Ni3 Sn4 (space group C2/m) was studied in PBEsol + Boltzmann transport (remark: the same calculation in r2SCAN missed its lab check), where its electron mean free path at 295 K, as ρλ over the phonon-limited resistivity, xx, along a equals 11.1 nm, its electron MFP at 295 K from the ρλ product and phonon-limited resistivity (ρλ/ρ), yy, along b equals 11.8 nm, its λ_zz at 295 K from ρλ/ρ_ph equals 11.0 nm, its current-weighted mean free path λ_xx at 295 K (along a) equals 12.2 nm, its current-weighted electronic mean free path along b (yy) at T = 295 K equals 13.0 nm and its current-weighted electronic mean free path (zz) at T = 295 K equals 11.9 nm.